{"formula": "α-cristobalite SiO2(101) surface with 4.9 single silanol groups per nm²", "case": "band of the bend of OH bonded to Si (2 modes per cell) at the reacting site before the step Y-O-H* + HfCl4 → Y-O-HfCl3* + HCl (earlier: YCp3 binds at O-H and loses Cp as CpH, then H2O replaces the grafted group's Cp with OH, releasing CpH (twice)), 1.6 nm² cell", "xc": "DFT (PBEsol)", "remark": "not checked against measurements; one OH had gained or lost an atom beforehand, which the equation doesn't show; rough, from few k-points", "infrared intensity (per cell, summed over both in-plane directions) [km/mol]": 140}
{"formula": "In-Ga-O in the amorphous phase (In:Ga at. ratio 2:1)", "case": "O atom (bonded to 2 In and 1 Ga; 2.93 Å from the defect) at an O vacancy holding one H (charge -1; as H on metal; the missing O was bonded to 2 In and 1 Ga; nearest metals Ga at 1.5 Å, In at 2.0 Å, In at 2.6 Å, In at 3.2 Å and Ga at 3.2 Å)", "xc": "r2SCAN meta-GGA", "remark": "such values missed their lab check; a learned potential made the glass; it may ionize in a larger cell; metals trap two of the electrons, and in HSE06 such forms are almost never as stable as charge +1", "quadrupole coupling C_Q of ¹⁷O [MHz]": 5.89, "field-gradient asymmetry η": 0.16}
{"formula": "1L WSe2 covered by amorphous HfO2", "case": "Hf atom (bonded to 7 O at 2.05 to 2.50 Å and 1 Cl at 2.38 Å; bonded to the added Cl; 2.8 Å into the amorphous HfO2 from the interface) at an O dangling bond (backed by one Hf) with Cl in place of the O (charge 0; 1.2 Å into the amorphous HfO2 from the interface) in a stack", "xc": "HSE06 ΔSCF on HSE06+D3(BJ) geometries", "remark": "atoms' shifts narrowly missed their lab check; one small model of the interface; the frozen core made Hf's shifts 21% too large in test molecules", "core-level Hf 4f binding-energy shift (relative to the same atom without the defect) [eV]": 0.25}
{"formula": "hydroxylated rutile SnO2(110) with 4.7 terminal OH and 4.7 bridging OH per nm²", "case": "reaction O-H* + ZnMe2 → O-ZnMe* + CH4 (first ligand exchange), 1.29 nm² cell", "xc": "transition-state theory on r²SCAN+rVV10", "remark": "this method missed its lab check on barriers; sensitive to the slab's thickness", "log10 of the rate of crossing the barrier in s⁻¹ (from the gas at 1 Torr, per free site, 100 °C)": 3.7, "log10 of the rate of crossing the barrier in s⁻¹ (from the gas at 1 Torr, per free site, 200 °C)": 3.2, "log10 of the rate of crossing the barrier in s⁻¹ (from the gas at 1 Torr, per free site, 300 °C)": 2.9, "log10 of the rate of crossing the barrier in s⁻¹ (from the gas at 1 Torr, per free site, 400 °C)": 2.7, "log10 of the rate constant of crossing the barrier in s⁻¹ (from the adsorbed state, 100 °C)": 8.8, "log10 of the rate constant of crossing the barrier in s⁻¹ (from the adsorbed state, 200 °C)": 9.5}
{"formula": "Cd(H3SiO4)(H2O)5+ + H3SiO4- = Cd(H3SiO4)2(H2O)4 + H2O (aqueous)", "case": "ligand, in any protonation state: silicate", "xc": "ωB97M-V/C-PCM//B3LYP-D4 with no outer waters", "remark": "the same calculation in ωB97M-V/SMD missed its lab check", "log10 of the binding constant at 25 °C": 11.4}
{"formula": "amorphous Ga2O3", "case": "Ga atom (bonded to 5 O; 3.13 Å from the defect) at an O vacancy (charge 0; the missing O was bonded to 4 Ga; nearest metals Ga at 2.0 Å, Ga at 2.1 Å, Ga at 2.3 Å, Ga at 2.3 Å and Ga at 3.1 Å)", "xc": "r2SCAN meta-GGA", "remark": "not checked against measurements; a learned potential made the glass; with the core hole its sign may differ", "initial-state Ga 1s binding-energy shift (relative to its element's mean in the defect-free film) [eV]": -0.17, "initial-state Ga 1s binding-energy shift (relative to the same atom without the defect) [eV]": -0.32}
{"formula": "amorphous Ga-Zn oxide (Ga:Zn = 5:1)", "case": "Ga atom (bonded to 4 O; 3.11 Å from the defect) at interstitial H (charge -1; as H on metal; nearest metals Ga at 1.6 Å, Ga at 1.7 Å, Ga at 2.8 Å, Ga at 3.0 Å and Ga at 3.1 Å)", "xc": "r2SCAN meta-GGA", "remark": "such values missed their lab check; a learned potential made the glass; usually not the lowest form at this charge", "quadrupole coupling C_Q of ⁷¹Ga [MHz]": 22.5, "field-gradient asymmetry η": 0.13}
{"formula": "HfZrO4", "sg": "Pc", "case": "Ga on Hf's site next to Y on Hf's site, polar orthorhombic phase, Hf and Zr in alternate (001) planes, charge -1, spin 1/2, about C1 symmetry, nucleus: Ga with 6 O at 1.95 to 2.10 Å, part of the defect, 1.95 Å from the atom with the most spin", "xc": "PBEsol on HSE06 geometries", "remark": "a lower, rearranged state exists", "net spin on the atom (in its Voronoi cell) [electrons]": -0.007}
{"formula": "amorphous InGaZnO_x (In/Ga/Zn molar ratio 1/1/2)", "case": "O atom (bonded to 1 Ga and 3 Zn at 1.82 to 2.07 Å), defect-free, quenched sample 7", "xc": "r²SCAN with semicore states", "remark": "such values missed their lab check; a learned potential made the glass", "quadrupole coupling C_Q of ¹⁷O [MHz]": -2.54}
{"formula": "HfO2:Nd (Pca2₁, 6.25% cation-site substitution, 1.56% of O sites vacant for charge balance)", "case": "clamped to the polar phase's (111) plane at 0% biaxial strain, in its own lowest orientation, one quasi-random Hf30Nd2O63 cell", "xc": "HSE06 on r²SCAN+rVV10 geometries", "remark": "not checked against measurements; 4f levels left out", "highest filled level relative to the polar Pca21 film's (aligned at the anions) [eV]": 0.00, "lowest empty level relative to the polar Pca21 film's (aligned at the anions) [eV]": 0.00}
{"formula": "hydroxylated m-HfO2(001) surface at a bridging OH coverage of 7.6 nm⁻²", "case": "band of the O-H stretch of hydrogen-bonded OH bonded to two Hf (the 2nd highest in wavenumber of 3 such; one mode per cell) at the reacting site before the step O-H* + (O)2HfCl2* → (O)3HfCl* + HCl (earlier: HfCl4 binds at O-H and loses Cl as HCl, then the grafted group loses Cl as HCl to another O-H; one surface proton had also moved), 1.1 nm² cell", "xc": "rev-vdW-DF2", "mean length of the stretching bonds [Å]": 1.001}
{"formula": "perovskite SrTiO3:Bi,Na (1 Bi_Sr + 1 Na_Sr per 8 f.u.)", "case": "lowest arrangement found, stress-free, space group P1, pseudocubic axes a ≤ b ≤ c", "xc": "DFT (PBEsol)", "remark": "the same calculation in PBEsol on the r2SCAN+rVV10 structure missed its lab check; functionals give different space groups", "optical permittivity along a": 6.25, "optical permittivity along b": 6.15, "optical permittivity along c": 5.94}
{"formula": "elementary step CH3CH2OH* → CH3CHOH* + H* over Mo(110) in the presence of 1.7 adsorbed PhEt molecules per nm²", "case": "1.75 nm² cell, PhEt: ethylbenzene", "xc": "harmonic transition-state theory on optB88-vdW//rev-vdW-DF2", "remark": "the same calculation in rev-vdW-DF2 missed its lab check on clean surfaces' barriers; the search may have missed a lower arrangement of the layer", "log10 of the forward rate constant in s⁻¹ (200 °C)": 5.3, "log10 of the forward rate constant in s⁻¹ (300 °C)": 6.4, "log10 of the forward rate constant in s⁻¹ (400 °C)": 7.2, "log10 of the backward rate constant in s⁻¹ (300 °C, per site at unit coverages)": 3.4}
{"formula": "zinc blende ZnSe", "case": "antisite Se on the Zn sublattice (Se_Zn), net spin 0 μB at charge +2 and 1 μB at charge +1", "xc": "r2SCAN meta-GGA", "remark": "a lower electronic state was found; the carrier changes its orbital on the way; one charge would lose its carrier to a band; such barriers missed their lab check, and real ones can be far lower", "Marcus capture barrier (electron capture at charge +2) [eV]": 0.61, "classical capture barrier from the configuration-coordinate curves (hole capture at charge +1) [eV]": 0.24, "Marcus capture barrier (hole capture at charge +1) [eV]": 0.22}
{"formula": "Ru(0001) slab with an ordered (2×2) overlayer of O adatoms in threefold hcp positions (¼ monolayer)", "case": "Nb atom (bonded to 5 Cl, and to O of the surface) of intact adsorbed NbCl5, coverage 0.99 per nm²", "xc": "RPBE ΔSCF on r²SCAN+rVV10 geometries", "remark": "its lab check passed, but had no case like this; its calibration, in a metal, may not carry over; less sure for a transition metal in a compound", "core-level Nb 3d5/2 binding energy (from the Fermi level, calibrated to one measured line) [eV]": 204.76}
{"formula": "amorphous InGaZnO_x (In/Ga/Zn molar ratio 5/1/6)", "case": "O atom (bonded to 1 Ga and 2 Zn at 1.84 to 1.98 Å), defect-free, quenched sample 6", "xc": "LAK on r²SCAN geometries", "remark": "such values missed their lab check; a learned potential made the glass", "quadrupole coupling C_Q of ¹⁷O [MHz]": 4.89}
{"formula": "gadolinium- and fluorine-doped TiO2 anatase (1 Gd in place of titanium and 1 F in place of oxygen in 16 formula units)", "case": "lowest arrangement found, stress-free, space group Pm", "xc": "HSE06 on r²SCAN+rVV10 geometries", "remark": "not checked against measurements; functionals give different space groups; 4f levels left out", "theoretical band gap [eV]": 3.7}
{"formula": "AlN(0001) with three F for every four top Al atoms", "case": "reaction Al(OCH3)* + F* + Si(CH3)3(OCH3)(g) → Al(OCH3)2* + SiF(CH3)3(g) at a top Al atom (originally bonded to 3 N and 3 F), 1.33 nm² cell", "xc": "HSE06-D3(BJ)//r²SCAN+rVV10", "remark": "not checked against measurements; a state may be metastable; the polar slab has an unscreened field", "reaction energy of the ligand's uptake [eV]": -0.61}
{"formula": "adsorbate-free Rh(111) surface", "case": "ordered monolayer of the phosphonic acid C12H24F3O3P (R-PO(OH)2 → RPO3H* + ½ H2, R = 12,12,12-trifluorododecyl), 4.6 molecules per nm², 2 per cell", "xc": "r²SCAN+rVV10 on rev-vdW-DF2 geometries", "remark": "this kind of calculation missed its lab check; such changes were mostly too negative", "change in work function on coating [eV]": -0.08}
{"formula": "clean alpha-Al2O3 (0001)", "case": "ordered monolayer of the carboxylic acid C7HF5O2 (R-COOH → RCOO* + H*, R = pentafluorophenyl, H* on a surface anion), 2.04 molecules per nm², 2 per cell", "xc": "rev-vdW-DF2", "remark": "not checked against measurements; a surface atom has sunk, which raises the work function, and another form may be as low", "reaction energy per molecule (from the uncoated surface and the gas, negative if favourable) [eV]": -2.92, "reaction energy per area (from the uncoated surface and the gas, negative if favourable) [eV/nm²]": -6.0}
{"formula": "amorphous In-Ga-Zn oxide (In:Ga:Zn = 3:1:2)", "case": "In atom (with a share of the trapped electrons; neighbours O at 2.20, 2.28, 2.29 and 2.38 Å; H at 1.83 Å; nearest metal Ga at 2.63 Å; 1.83 Å from the defect) at an O vacancy with one H 2.8 Å away (charge -1; as H on metal; the missing O was bonded to 1 In, 1 Ga and 2 Zn; the metals nearest to the vacant site are Ga at 1.5 Å, In at 1.8 Å, Zn at 2.7 Å, Zn at 2.9 Å and Zn at 3.0 Å)", "xc": "HSE06 ΔSCF on r²SCAN geometries", "remark": "not checked against measurements; a learned potential made the glass; it may ionize in a larger cell; metals trap two of the electrons, and in HSE06 such forms are almost never as stable as charge +1; without the cell's charged background, about 0.2 eV higher per unit of positive charge", "core-level In 3d binding-energy shift (relative to its element's mean in the defect-free film) [eV]": -0.79}
{"formula": "amorphous InGaZnO4 (cooled at 270 K/ps)", "case": "O atom (neighbours Zn at 2.01 Å (which has 4 O), Zn at 2.03 Å (4 O), Zn at 2.03 Å (4 O), In at 2.06 Å (5 O)), defect-free, quenched sample 5, 1 eV broadening, energy scale calibrated to ZnO's measured peak", "xc": "LAK with a full core hole on r²SCAN geometries", "remark": "not checked against measurements; a learned potential made the glass", "peak cross-section of the O K-edge absorption (1st of 4 peaks) [Mb]": 0.86, "peak cross-section of the O K-edge absorption (2nd of 4 peaks) [Mb]": 0.84, "peak cross-section of the O K-edge absorption (3rd of 4 peaks) [Mb]": 0.80, "peak cross-section of the O K-edge absorption (4th of 4 peaks) [Mb]": 0.39}
{"formula": "In-Ga-O in the amorphous phase (In:Ga at. ratio 1:5)", "case": "Ga atom (bonded to 4 O; 3.39 Å from the defect) at an O vacancy holding one H (charge -1; as H on metal; the missing O was bonded to 1 In and 2 Ga; nearest metals In at 1.8 Å, Ga at 2.0 Å, Ga at 2.2 Å, Ga at 3.3 Å and Ga at 3.5 Å)", "xc": "LAK on r²SCAN geometries", "remark": "such values missed their lab check; a learned potential made the glass; metals trap two of the electrons, and in HSE06 such forms are almost never as stable as charge +1", "quadrupole coupling C_Q of ⁷¹Ga [MHz]": 22.3}
{"formula": "protolysis reaction Ta(CH3)3Cl2(g) + CH3C(O)OH(g) → Ta(CH3C(O)O)(CH3)2Cl2(g) + CH4(g)", "xc": "transition-state theory with Eckart tunneling on r²SCAN-D4//ωB97X-D3(BJ)", "remark": "the same calculation in ωB97M-V missed its lab check on rates", "log10 of the rate constant in cm³ molecule⁻¹ s⁻¹ (100 °C, high-pressure limit)": -15.2, "log10 of the rate constant in cm³ molecule⁻¹ s⁻¹ (200 °C, high-pressure limit)": -15.3, "log10 of the rate constant in cm³ molecule⁻¹ s⁻¹ (300 °C, high-pressure limit)": -15.3, "log10 of the rate constant in cm³ molecule⁻¹ s⁻¹ (400 °C, high-pressure limit)": -15.3}
{"formula": "amorphous InGaZnO_x (In/Ga/Zn molar ratio 2/1/1)", "case": "Ga atom (bonded to 5 O at 1.85 to 1.98 Å), defect-free, quenched sample 8", "xc": "r²SCAN with semicore states", "remark": "such values missed their lab check; a learned potential made the glass", "quadrupole coupling C_Q of ⁷¹Ga [MHz]": 10.0}
{"formula": "intermediate of the gas-phase ligand exchange Ir(acac)(cod) + AlCl3 → Ir(cod)Cl + Al(acac)Cl2", "case": "singlet, with both the old and the new bonds; acac: acetylacetonate, cod: 1,5-cyclooctadiene", "xc": "r²SCAN-D4//ωB97X-D3(BJ)", "remark": "not checked against measurements", "enthalpy at 298 K relative to the separated reactants [kJ/mol]": -136.4}
{"formula": "ScAl", "sg": "Pm-3m, no. 221", "case": "Mo diffusion via vacancies, starting from Mo on Sc's site and a vacancy of Sc, whose lowest pair has Mo moved to Al's site", "xc": "PBEsol on r²SCAN geometries", "magnetic moment of Mo (at the transition state) [μB]": 0}
{"formula": "monoclinic ZrO2", "case": "F dopant on an O site (F_O), threefold O site, charge +1", "xc": "HSE06 (partly with r²SCAN force constants) + T-matrix", "remark": "not checked against measurements; the defect's scattering is probably a little low; a charged defect's resonance can depend on the cell's size; the host's anharmonic force constants fit less well than usual", "lowest resonant phonon-scattering frequency (sharp or broad, from the scattering phase shifts) [THz]": 9.8}
{"formula": "wurtzite ZnO with Na on 8.33% of the cation sites and Sc on 8.33% of the cation sites", "case": "stress-free, one quasi-random Zn40Na4Sc4O48 cell, single domain", "xc": "r2SCAN meta-GGA", "remark": "not checked against measurements", "piezoelectric constant e33 [C/m²]": 1.39, "piezoelectric constant e31 [C/m²]": -0.59, "piezoelectric constant e15 [C/m²]": -0.43, "piezoelectric constant e31,f of a clamped film [C/m²]": -1.45}
{"formula": "interstitial H in amorphous In-Si oxide (In:Si = 14:1)", "case": "152-atom sample no. 4", "xc": "HSE06 (relaxed in HSE06)", "remark": "a learned potential made the glass; not checked against measurements; the RPA puts such levels lower in energy", "transition level below conduction band (+1/-1, between each charge's most stable site, counting only the hydride at -1) [eV]": -1.41, "transition level below conduction band (+1/-1, between each charge's most stable site) [eV]": -0.87}
{"formula": "Li segregated at the Σ5 (310)[001] symmetric tilt grain boundary in fcc Cu", "case": "one solute atom per 0.81 nm²", "xc": "DFT (PBEsol)", "remark": "only its sign in r2SCAN was checked against measurements", "Rice-Wang change in the work of separation per solute atom (negative if embrittling) (solute at its most stable site on either fracture surface) [eV]": -0.65}
{"formula": "the second transition state in the aqueous oxidation of the Si-H bond of SiH2(SiH3)-H (a cluster model of silicon) by H2O2 with F⁻", "case": "3 further explicit waters, etchant at 1 mol/L, its parts already together, multistep oxidation; at this point: H-O forms, Si-H breaks, O-O breaks and H transfer", "xc": "ωB97M-V/SMD//B3LYP-D4", "Si-H Wiberg bond order (bond to the leaving group)": 0.61, "intrinsic atomic orbital charge on the central Si [e]": 0.65, "intrinsic atomic orbital charge on the leaving H [e]": -0.22}